r²SCAN+rVV10 predicts that the etch step (*Si)(*SiH)SiBr2 + HBr(g) → (*SiH)SiBr3 + *SiH (HBr breaking the Si-Si back bond; once the site has reacted with 1 HBr) on hydrogen-terminated silicon (110) with one Si-H bond per top-layer atom (1.25 nm² cell) (remark: its k-points omit Γ, so the gap may be too wide) has a highest occupied level of the slab (before the step, relative to vacuum) of -5.57 eV and a lowest unoccupied level of the slab (before the step, relative to vacuum) of -3.58 eV.
r2SCAN predicts that tetragonal (P42/nmc) HfO2 with Ce on 12.5% of the cation sites (clamped to the polar phase's (001) plane at +2% biaxial strain, in its own lowest orientation, one quasi-random Hf28Ce4O64 cell) (remark: the same calculation in r2SCAN+rVV10 missed its lab check; the tetragonal cell is distorted, and is tetragonal only on average) has an energy relative to the polar Pca21 film of -9.6 meV per formula unit.
r²SCAN on r²SCAN+rVV10 geometries gives a surface O atom (bonded to Ir, and to Mo of the adsorbate; 0.9 Å above the adsorbate-free surface's top heavy atom) beside reacted MoOCl4 (split into Cl3MoO (on Ir and O) and Cl (on Ir)) on Ir(111) surface with a 1/4 ML (2×2) oxygen overlayer in fcc hollow sites (coverage 0.98 per nm²) (remark: other products may be lower) a Bader charge of O (ground state) of -0.85 e and a Bader charge of O (with the core hole, counting its charge) of -0.63 e.
HSE06 ΔSCF on r²SCAN geometries gives the nearest metal to an H on metal at an O vacancy holding one H (charge +1) in amorphous In-Ga oxide (In:Ga = 3:1) (remark: not checked against measurements; a learned potential made the glass; some sites include a lasting rearrangement of the glass) a scatter (1σ) of the core-level In 3d binding-energy shift (over 14 sites where that is In) of 0.19 eV.
PBEsol ΔSCF on r²SCAN+rVV10 geometries gives a C atom (in C9H21O3Ti; bonded to H, O and 2 C; one of 3 alike) of the adsorbed product of the step O-H* + Ti(OiPr)4 → O-Ti(OiPr)3* + iPrOH on hydroxylated monoclinic HfO2(-111), with 2.3 terminal OH, 2.3 bridging OH and 2.3 H2O per nm² (coverage 0.76 per nm²) (remark: its lab check passed, but had no case like this; the product may have lower forms) a core-level C 1s binding energy (from the vacuum level of the adsorbate-free surface, calibrated to one measured line) of 291.06 eV.
r²SCAN+rVV10 predicts that the etch step *SbH + HF(g) → F (on 1 Ga) + *SbH-H (HF splitting its H-F bond; once the site has reacted with 1 HF) on pristine GaSb(110) (1.58 nm² cell) has a length of the new Sb-H bond in the product of 1.70 Å.
DD-r²SCAN predicts that P on Si's site next to a vacancy of N in beta-Si3N4 (P63/m) (on the N site with 3 Si neighbours at a mean 1.74 Å, net spin 1 μB at charge +1 and 0 μB at charge 0) (remark: one charge is never the lowest (negative U)) has a mass-weighted displacement ΔQ between the charge states (+1/0) of 1.77 amu^½ Å and a largest displacement of an atom between the charge states (+1/0) of 0.19 Å.
PBEsol predicts that the band of the Hf-Cl stretch of Cl bonded to Hf (one mode per cell) at the reacting site before the step O-H* + (O)2HfCl2* → (O)3HfCl* + HCl (earlier: HfCl4 binds at O-H and loses Cl as HCl, then the grafted group loses Cl as HCl to another O-H) on hydroxyl-covered (0001) face of alpha-Al₂O₃ with 15.3 bridged OH groups/nm² (1.4 nm² cell) (remark: not checked against measurements; less sure, as it couples to atoms that were held) has an infrared intensity (per cell, field normal to the surface) of 7.2 km/mol.
DD-PBE0 gives a-In-Ga-O (In:Ga = 1:1) containing an O_i defect (mean over sites) (remark: a learned potential made the glass; not checked against measurements; it may sooner change its charge at most sites; a lower hop is often missed) a lowest single-hop barrier (charge 0, the O-O bond passes to another pair of O) of 1.29 eV.
transition-state theory on RPBE with PBEsol's prefactor gives a single Sb adatom at a close-packed step of Rh(100) (remark: the same calculation in r2SCAN+rVV10 missed its lab check on barriers; the prefactor is assumed, and may be tenfold off) a rate per path of descending the step by exchange (25 °C) of 2.4e-10 s⁻¹, a rate per path of descending the step by exchange (100 °C) of 6.5e-06 s⁻¹, a rate per path of descending the step by exchange (250 °C) of 0.73 s⁻¹ and a rate per path of descending the step by exchange (400 °C) of 460 s⁻¹.
PW6B95-D3(BJ)//ωB97X-D3(BJ) predicts that the reactant complex of the gas-phase protolysis Rh(NH2)2Cl + NH3 → Rh(NH2)3 + HCl (singlet) (remark: not checked against measurements) has an enthalpy at 298 K relative to the separated reactants of -59.5 kJ/mol.
r²SCAN molecular dynamics gives one impact of a neutral 5 eV Cl atom on pristine ruthenium (0001) surface (incident along the normal, aimed at a point 0.1 Å from the highest Ru atom, on a line that passes 0.10 Å from Ru at the top and 1.48 Å from Ru 2.0 Å below the top, slab at 0 K, depths below the host's highest atom, negative above it) (remark: one trajectory, not a mean) a kinetic energy of the slab (at 1.3 fs) of 0.00 eV, a kinetic energy of the slab (at 11.4 fs) of 0.01 eV, a kinetic energy of the slab (at 20.8 fs) of 0.02 eV, a kinetic energy of the slab (at 32.2 fs) of 1.67 eV, a kinetic energy of the slab (at 38.4 fs) of 4.55 eV and a kinetic energy of the slab (at 55.9 fs) of 2.01 eV.